Calculations on SiMe3Cl adsorbed on bare zinc-blende ZnS(110) (non-dissociative adsorption, θ = 0.82 nm⁻²) with r2SCAN+rVV10 yield a d$_{min}$(Cl_ads-Zn_surf) of 2.55 Å and a largest Si-Cl bond length change upon adsorption of 0.048 Å.
Calculations on fluorine substituting for oxygen in amorphous indium gallium zinc oxide (In:Ga:Zn = 1:1:2) with DD-PBE0 (remark: a learned potential made the glass; not checked against measurements; a lower hop is often missed; one hop doesn't show how mobile it is; the sites that gave a value needn't be typical) yield a spread (standard deviation) across sites of the lowest one-hop diffusion barrier of F, charge +1 of 0.45 eV.
Calculations on the Ga$_{Al}$–N$_{i}$ complex in w-aluminum nitride (charge state +3) with r²SCAN yield a Bader effective charge of an individual Al atom at a distance of 3.0 Å from the defect center of 2.38 e, a Bader effective charge of an individual Al atom at a distance of 3.1 Å from the defect center of 2.41 e, a Bader effective charge of an individual N atom at a distance of 3.2 Å from the defect center of -2.35 e, a Bader effective charge of an individual Al atom at a distance of 3.3 Å from the defect center of 2.41 e, a 2-atom average of the Al net atomic charge (Bader) at 3.6 Å from the defect center of 2.42 e and a Bader effective charge of an individual N atom at a distance of 3.7 Å from the defect center of -2.32 e.
With TASK, we obtain for O_i near the interfaces of the HfO$_2$/SiO$_2$/Si(001) stack (0.1 Å into the amorphous SiO2 from interface 2, the first interface of SiO2 with HfO2, bonded to 1 Hf + 1 O + 1 Si at charge 0, bonded to 1 Hf + 1 Si at charge -2) (remark: one site in one model; one charge is only metastable; the defect moves or rebonds away from this site; its depth differs with its charge; the same calculation in HSE06 missed its lab check) an ε(0/-2) − E$_{VBM}$, Si of -2.42 eV and an ε(-1/-2) − E$_{VBM}$, Si of -3.86 eV.
With GGA-PBEsol, we obtain for triangular Cu_6 adatom clusters on the (111) surface of copper (Cu) (space group Fm$\bar{3}$m, #225) (6×6 cell, unreconstructed, 1 ML high in bulk stacking, all A-step edges (square microfacets) vs. all B-step edges (triangular microfacets)) (remark: not checked against measurements; includes the corners and the periodic images) an energy of the A-step island relative to the B-step island of 66.0 meV and an A-step minus B-step island energy, normalised by the perimeter length in interatomic spacings of 6.3 meV.
With HSE06 on r2SCAN geometries, we obtain for a Zn atom (bonded to 5 O; 3.81 Å from the defect) at an O vacancy with one H 2.2 Å away (charge -1; as H on metal; the missing O was bonded to 4 Zn; the metals nearest to the vacant site are Zn at 1.6 Å, Zn at 1.6 Å, Zn at 1.9 Å, Zn at 2.3 Å and Zn at 3.4 Å) in In-Zn-O in the amorphous phase (In:Zn at. ratio 1:5) (remark: such values missed their lab check; a learned potential made the glass; it may ionize in a larger cell; metals trap two of the electrons, and in HSE06 such forms are almost never as stable as charge +1; the sign means little, as η is near 1) a ⁶⁷Zn NQCC (C_Q) of -8.1 MHz.
With PBEsol ΔSCF on HSE06 geometries, we obtain for an As atom (bonded to 3 Ga at 2.42 to 2.46 Å; 0.0 Å from the defect's centre; 0.7 Å into the GaAs from the interface) at an As dangling bond (backed by three Ga) (charge -1; 0.7 Å into the GaAs from the interface) in a stack of HfO$_2$ on (110) GaAs (remark: atoms' shifts narrowly missed their lab check; one small model of the interface) a ΔE$_B$(As 3d) relative to the same atom in the defect-free system of -1.09 eV, an initial-state component of the As 3d CLS vs. the same atom in the defect-free cell of -0.86 eV and an As 3d ΔBE, final-state part (with defect minus without, same atom) of -0.23 eV.
With r2SCAN+rVV10, we obtain for one adsorbed Pb atom on an W(100) substrate (remark: this method missed its lab check on barriers; the slab's magnetism may be an artefact) a ΔE$_{hop}$, second easiest direction of 1.215 eV.
Calculations on a Ga atom (bonded to 4 O at 1.80 to 1.89 Å) in In-Ga-O in the amorphous phase (In:Ga at. ratio 1:5) (non-defective cell, melt-quench realization 8) with r²SCAN (remark: such values missed their lab check; a learned potential made the glass) yield a C_Q (e²qQ/h) of ⁷¹Ga of -19.3 MHz and an asymmetry parameter of the nuclear quadrupole interaction of 0.62.
Calculations on N at a Σ = 5 (001) twist boundary in fcc Rh (Γ = 1/0.72 atoms/nm²) with GGA-PBEsol (remark: the same calculation in r2SCAN missed its lab check) yield a minimum segregation energy over all sites, relative to an interstitial site in bulk Rh (negative if bound) of -0.96 eV.
Calculations on Ge(100) 2×1 with both atoms of every dimer bearing one H, after 0.8 HF per nm² have adsorbed (lateral cell area of 1.28 nm²) with RPBE//r2SCAN+rVV10 (remark: a rebuilt layer, which a real surface needn't reach; r2SCAN+rVV10 missed its lab check on level shifts) yield a vacuum potential energy step change from the unmodified surface, relative to the deep-slab potential of 0.27 eV.
With r²SCAN, we obtain for vanadium diffusing by the vacancy mechanism in tungsten carbide (WC) (space group P$\bar{6}$m2, #187) (occupying the W lattice site, associated with a missing W atom) (remark: this method missed its lab check) an activation energy of diffusion at a fixed vacancy concentration of 3.51 eV.
Calculations on the reaction B-O + HBr → B-Br + H-O of one molecule with one B-O bond in B/P co-doped amorphous silica (3 B and 2 P per 14 Si, Si$_{28}$B$_6$P$_4$O$_{75}$ supercell) (single site chosen for a low-energy product: bond length 1.35 Å, B under attack bound to 3 O, departing O bound to 1 B and 1 Si with a bond angle of 134°) with r2SCAN on r2SCAN+rVV10 geometries (remark: not checked against measurements; the glass is a bond-switching model) yield an energy of the molecular precursor state relative to the gas-phase molecule plus the empty glass of 0.48 eV.
Calculations on Ag$_{In}$ in zinc-blende indium(III) phosphide (net magnetization 1 μB (q = -1), 0 μB (q = -2)) with r²SCAN (remark: such energies were too low in their lab check) yield an E$_{em}$ for electron capture at q = -1 (vertical, if radiative) of 0.40 eV, a vertical photoionisation energy for electron release from charge state -2 of 0.59 eV, an E$_{em}$ for hole capture at q = -2 (vertical, if radiative) of 0.43 eV and a vertical absorption energy for exciting a valence band electron to the defect at charge -1 of 0.63 eV.
With HSE06 ΔSCF, we obtain for an O atom (bonded to 2 Si at 1.61 to 1.62 Å with an angle of 138°; 3.1 Å from the defect's centre; 2.3 Å into the amorphous SiO2 from the interface) at an O vacancy with added F (charge +1; 0.5 Å into the amorphous SiO2 from the interface) in a stack of model 2 of an amorphous SiO$_2$ film on amorphous InGaZnO$_4$ (remark: atoms' shifts narrowly missed their lab check; one small model of the interface; includes a wider rearrangement of the stack; includes this model's interface dipole) an O 1s binding energy shift relative to the average inside the defect-free amorphous InGaZnO$_4$ of 2.39 eV.
Calculations on the Y$_{La}$–Zr$_{La}$ complex in hexagonal lanthana (charge 0, spin 1/2, about Cs symmetry, nucleus: La with 7 O at 2.39 to 2.79 Å, 3.5 Å from the atom with the most spin, mean of 2 alike) with PBEsol on HSE06 geometries (remark: this charge is never the stable one) yield a local spin population from Voronoi analysis of 0.070 electrons.